DFT results

## C<sub>13</sub>H<sub>22</sub>O [P2<sub>1</sub>]
r²SCAN+rVV10 shifted to the HSE06 gap results
refractive index at 589 nm (along b): 1.58
refractive index at 589 nm (at 24° from c): 1.60
refractive index at 589 nm (at 38° from a): 1.64

## C12H8Br2CuN2O5 [P-1]
r²SCAN+rVV10 shifted to the HSE06 gap results
refractive index at 589 nm (at 40° from a): 1.63
refractive index at 589 nm (at 32° from b): 1.78
refractive index at 589 nm (at 23° from c): 1.96

## RbMnRhCl<sub>6</sub> [P312]
r²SCAN+U+rVV10 shifted to the HSE06 gap results
refractive index at 589 nm (across c): 1.89
refractive index at 589 nm (along c): 1.84

## AsNaO8P2 [C2/m]
r²SCAN shifted to the HSE06 gap results
refractive index at 589 nm (at 30° from a): 1.65
refractive index at 589 nm (along b): 1.67
refractive index at 589 nm (at 28° from c): 1.72

## Ca<sub>2</sub>B<sub>6</sub>O<sub>11</sub> [P2<sub>1</sub>/c]
r²SCAN shifted to the HSE06 gap results
refractive index at 589 nm (at 28° from c): 1.61
refractive index at 589 nm (at 50° from a): 1.66
refractive index at 589 nm (along b): 1.67

## TlSrUBr<sub>6</sub> [P-31c]
r²SCAN+U shifted to the HSE06 gap results
refractive index at 589 nm (across c): 1.89
refractive index at 589 nm (along c): 1.86

## K3Na2TlCl6 [C2/m]
r²SCAN+rVV10 shifted to the HSE06 gap results
refractive index at 589 nm (at 32° from a): 1.69
refractive index at 589 nm (along b): 1.70
refractive index at 589 nm (at 45° from c): 1.71

## Nb<sub>3</sub>P<sub>6</sub>TeO<sub>24</sub> [R3]
r²SCAN shifted to the HSE06 gap results
refractive index at 589 nm (across c): 1.75
refractive index at 589 nm (along c): 1.43